DFT results

C6H8Cl2CuN2 [C2/m]; r²SCAN+rVV10; electron occupation of the 2p subshell per nitrogen atom 3.5; centre of gravity of the occupied N 2p states with respect to the top of the valence band -5.40 eV; electron occupation of the 1s subshell per hydrogen atom 0.7; centre of gravity of the occupied H 1s states with respect to the top of the valence band -5.54 eV; electron occupation of the 3d subshell per copper atom 9.3; centre of gravity of the occupied Cu 3d states with respect to the top of the valence band -2.15 eV
Rb$_3$Ge$_2$I$_7$ [I4/mmm]; r²SCAN+rVV10; electron occupation of the 4p subshell per rubidium atom 6.0; centre of gravity of the occupied Rb 4p states with respect to the top of the valence band -11.32 eV; electron occupation of the 4s subshell per germanium atom 1.9; centre of gravity of the occupied Ge 4s states with respect to the top of the valence band -7.25 eV; electron occupation of the 4p subshell per germanium atom 2.0; electron occupation of the 5p subshell per iodine atom 5.4
In$_3$MnHf$_4$ [P4/mmm]; DFT (r2SCAN); electron occupation of the 5p subshell per indium atom 2.3; occupied In 5p band center relative to the Fermi level -3.13 eV
SnGa$_2$Ag$_2$ [P4/mbm]; DFT (r2SCAN); electron occupation of the 5s subshell per tin atom 1.6; occupied Sn 5s band center relative to the Fermi level -6.55 eV; electron occupation of the 5p subshell per tin atom 2.3; occupied Sn 5p band center relative to the Fermi level -3.43 eV
SnPd$_{14}$Mg [P4/mmm]; DFT (r2SCAN); electron occupation of the 4d subshell per palladium atom 9.3; occupied Pd 4d band center relative to the Fermi level -2.52 eV; electron occupation of the 5s subshell per tin atom 1.3; occupied Sn 5s band center relative to the Fermi level -8.29 eV; electron occupation of the 5p subshell per tin atom 2.5; occupied Sn 5p band center relative to the Fermi level -4.30 eV
MgNiIn [P21/m]; DFT (r2SCAN); electron occupation of the 3d subshell per nickel atom 9.0; occupied Ni 3d band center relative to the Fermi level -1.63 eV; electron occupation of the 5s subshell per indium atom 1.3; occupied In 5s band center relative to the Fermi level -5.78 eV; electron occupation of the 5p subshell per indium atom 2.6; occupied In 5p band center relative to the Fermi level -2.85 eV
Ni$_6$Ca$_3$Ge$_2$ [Im$\bar{3}$m]; DFT (r2SCAN); electron occupation of the 3d subshell per nickel atom 9.0; occupied Ni 3d band center relative to the Fermi level -1.76 eV; electron occupation of the 4s subshell per germanium atom 1.6; occupied Ge 4s band center relative to the Fermi level -9.42 eV; electron occupation of the 4p subshell per germanium atom 3.4; occupied Ge 4p band center relative to the Fermi level -3.74 eV
YRhGe [Pnma]; DFT (r2SCAN); electron occupation of the 4d subshell per yttrium atom 2.1; occupied Y 4d band center relative to the Fermi level -2.49 eV; electron occupation of the 4d subshell per rhodium atom 8.3; occupied Rh 4d band center relative to the Fermi level -2.68 eV; electron occupation of the 4s subshell per germanium atom 1.3; occupied Ge 4s band center relative to the Fermi level -9.20 eV
Zr2ZnIn3 [Cmmm]; DFT (r2SCAN); electron occupation of the 5p subshell per indium atom 2.3; occupied In 5p band center relative to the Fermi level -3.12 eV
RuMoCaP$_2$ [I$\bar{4}$m2]; DFT (r2SCAN); electron occupation of the 4d subshell per molybdenum atom 5.8; occupied Mo 4d band center relative to the Fermi level -2.58 eV; electron occupation of the 4d subshell per ruthenium atom 7.6; occupied Ru 4d band center relative to the Fermi level -2.71 eV; electron occupation of the 3p subshell per phosphorus atom 3.6; occupied P 3p band center relative to the Fermi level -4.71 eV
La3N2Br3 [Cmcm]; r²SCAN+rVV10; electron occupation of the 4p subshell per bromine atom 5.3; centre of gravity of the occupied Br 4p states with respect to the top of the valence band -3.50 eV
CuIr$_4$La$_2$Si$_3$ [P$\bar{4}$m2]; DFT (r2SCAN); electron occupation of the 3d subshell per copper atom 9.7; occupied Cu 3d band center relative to the Fermi level -3.06 eV; electron occupation of the 3p subshell per silicon atom 2.8; occupied Si 3p band center relative to the Fermi level -4.20 eV
Ni$_4$Ti$_3$Zr$_2$ [P2$_1$/c]; DFT (r2SCAN); electron occupation of the 4d subshell per zirconium atom 3.2; occupied Zr 4d band center relative to the Fermi level -2.22 eV; electron occupation of the 3d subshell per titanium atom 2.9; occupied Ti 3d band center relative to the Fermi level -1.93 eV; electron occupation of the 3d subshell per nickel atom 8.8; occupied Ni 3d band center relative to the Fermi level -2.59 eV
Ga$_2$ZnCa [Cmcm]; DFT (r2SCAN); electron occupation of the 3d subshell per zinc atom 9.9; occupied Zn 3d band center relative to the Fermi level -7.73 eV; electron occupation of the 4s subshell per gallium atom 1.4; occupied Ga 4s band center relative to the Fermi level -6.45 eV; electron occupation of the 4p subshell per gallium atom 2.8; occupied Ga 4p band center relative to the Fermi level -3.00 eV
BiCu$_2$Cs$_4$As [Amm2]; r²SCAN+rVV10; electron occupation of the 5p subshell per cesium atom 6.0; centre of gravity of the occupied Cs 5p states with respect to the top of the valence band -9.87 eV; electron occupation of the 3d subshell per copper atom 9.8; centre of gravity of the occupied Cu 3d states with respect to the top of the valence band -2.01 eV; electron occupation of the 6s subshell per bismuth atom 1.8; centre of gravity of the occupied Bi 6s states with respect to the top of the valence band -9.81 eV
VMnCoRu [F-43m]; DFT (r2SCAN); electron occupation of the 3d subshell per vanadium atom 3.8; occupied V 3d band center relative to the Fermi level -2.44 eV; electron occupation of the 3d subshell per manganese atom 5.6; occupied Mn 3d band center relative to the Fermi level -2.69 eV; electron occupation of the 3d subshell per cobalt atom 7.8; occupied Co 3d band center relative to the Fermi level -2.37 eV
Y$_3$Se$_4$O$_{12}$F [P6$_3$]; DFT (r2SCAN); electron occupation of the 2p subshell per fluorine atom 5.6; centre of gravity of the occupied F 2p states with respect to the top of the valence band -3.85 eV
Ga$_4$Pt$_3$Ba [P4/mmm]; DFT (r2SCAN); electron occupation of the 4p subshell per gallium atom 2.1; occupied Ga 4p band center relative to the Fermi level -3.81 eV
Sn$_3$AlY$_4$ [Pmm2]; DFT (r2SCAN); electron occupation of the 4d subshell per yttrium atom 2.1; occupied Y 4d band center relative to the Fermi level -1.73 eV; electron occupation of the 3p subshell per aluminum atom 2.3; occupied Al 3p band center relative to the Fermi level -1.97 eV; electron occupation of the 5s subshell per tin atom 1.3; occupied Sn 5s band center relative to the Fermi level -7.74 eV
C$_{12}$H$_8$CuN$_8$NiO$_4$ [C2/c]; r²SCAN+rVV10; electron occupation of the 3d subshell per copper atom 9.3; centre of gravity of the occupied Cu 3d states with respect to the top of the valence band -2.27 eV; electron occupation of the 3d subshell per nickel atom 8.3; centre of gravity of the occupied Ni 3d states with respect to the top of the valence band -1.70 eV; electron occupation of the 2p subshell per carbon atom 2.5; centre of gravity of the occupied C 2p states with respect to the top of the valence band -5.61 eV
AuNi$_3$Ge$_6$ [R$\bar{3}$m]; DFT (r2SCAN); electron occupation of the 3d subshell per nickel atom 8.9; occupied Ni 3d band center relative to the Fermi level -2.64 eV; electron occupation of the 5d subshell per gold atom 9.6; occupied Au 5d band center relative to the Fermi level -5.07 eV; electron occupation of the 4s subshell per germanium atom 1.5; occupied Ge 4s band center relative to the Fermi level -8.89 eV
Al$_3$Ga$_3$Hf$_2$ [Pmmm]; DFT (r2SCAN); electron occupation of the 5d subshell per hafnium atom 3.5; occupied Hf 5d band center relative to the Fermi level -3.11 eV; electron occupation of the 4s subshell per gallium atom 1.0; occupied Ga 4s band center relative to the Fermi level -7.23 eV; electron occupation of the 4p subshell per gallium atom 2.1; occupied Ga 4p band center relative to the Fermi level -4.30 eV
La$_2$Sb$_2$O$_7$ [P1]; DFT (r2SCAN); electron occupation of the 5d subshell per lanthanum atom 1.1; centre of gravity of the occupied La 5d states with respect to the top of the valence band -3.02 eV; electron occupation of the 4f subshell per lanthanum atom 0.2; centre of gravity of the occupied La 4f states with respect to the top of the valence band -2.01 eV; electron occupation of the 5s subshell per antimony atom 1.1; centre of gravity of the occupied Sb 5s states with respect to the top of the valence band -7.06 eV
RbZnH$_2$Se$_2$O$_6$Br [P2/c]; DFT (r2SCAN); electron occupation of the 4p subshell per rubidium atom 6.0; centre of gravity of the occupied Rb 4p states with respect to the top of the valence band -8.56 eV; electron occupation of the 3d subshell per zinc atom 10; centre of gravity of the occupied Zn 3d states with respect to the top of the valence band -4.48 eV; electron occupation of the 1s subshell per hydrogen atom 0.4; centre of gravity of the occupied H 1s states with respect to the top of the valence band -6.89 eV